(110)-oriented Pb4Se5Sn surface [C2/m], film thickness 8.1 Å; DFT (LDA); electron affinity (EA) 3.99 eV
Ga4AlAs5 [Cm], neutral As-on-Ga antisite (site 4 of 4), 30-atom cell, from the pure elements; MS2 (remark: doubtful: it includes the strain energy of another functional's geometry); energy of formation 2.28 eV